First-principles data

We ran r2SCAN+rVV10 on the reaction [C5HF6O2]* + MoO2Cl2 → Cl* + [C5HF6O2]MoO2Cl* at a full inhibitor layer of hexafluoroacetylacetone (enol) (bound by Hhfac → C5HO2F6* + ½ H2; 2.8 per nm²) on clean TiN(100) (1.78 nm² surface unit cell) (remark: its electronic state is in doubt) and found that its Bader charge of the reacting Ti atom at the transition state is 1.97 e, its Bader charge of the reacting O atom at the transition state is -1.20 e, its Bader charge of the reacting Mo atom at the transition state is 2.47 e and its Bader charge of the reacting Cl atom at the transition state is -0.62 e.